DFT results

Crystal & Space group & Case & Functional & Remark & Result \\
\hline
Ta & Im-3m & Ta vacancy at the 1/2⟨111⟩ 71° mixed dislocation, Burgers vector 1/2⟨111⟩, line along ⟨111⟩, glide plane (110), one defect per 8.5 Å of line & DFT (PBEsol) & - & separation between the most favourable binding site and the centre of the dislocation core 1.3 angstrom \\
intermetallic Lu5Ir3 & P63/mcm & r2SCAN structure & LAK + Boltzmann transport with a constant mean free path & not checked against measurements & transverse ordinary magnetoresistance Δρ/ρ_0 (three-axis mean, B × mean free path = 100 T·nm) 3.6 %; transverse ordinary magnetoresistance Δρ/ρ_0 (three-axis mean, B × mean free path = 1000 T·nm) 75 %; longitudinal Lorentz-force magnetoresistance Δρ/ρ_0 (three-axis mean, B × mean free path = 100 T nm) 1.9 %; longitudinal Lorentz-force magnetoresistance Δρ/ρ_0 (three-axis mean, B × mean free path = 1000 T nm) 25 % \\
hydroxylated monoclinic HfO2(-111), with 2.3 terminal OH and 2.3 bridging OH per nm² & - & C atom (in C2H7OSi; bonded to 3 H and Si; one of 2 alike) of the adsorbed product of the step O-SiMe2(NMe2)* + H2O → O-SiMe2(OH)* + HNMe2 (earlier: SiMe2(NMe2)2 binds at O-H and loses NMe2 as HNMe2), coverage 0.76 per nm² & r2SCAN+rVV10 & the product may have lower forms & smallest bonded C–H distance 1.09 angstrom; longest C–H bond length 1.10 angstrom; d(C–Si) 1.86 angstrom; height h above the top non-H atom of the adsorbate-free slab 1.4 angstrom \\
ZrN & Fm-3m & randomly placed N vacancies, 2.9 per 100 lattice sites, or 6% of the N sites & DFT (PBEsol) & - & ρ_calc 7.32 g/cm^3; relative volume difference from the pristine crystal with the same number of sites (uncertain by 0.5 percentage points or more) 0.2 % \\